Calculations on a neutral aluminum-on-molybdenum antisite in Ti3Mo2Al in P4/mmm (24 atoms per supercell) with GGA-PBEsol yield a density of states N(E) averaged over approximately EF ± 0.4 eV of 0.919 states/eV per atom.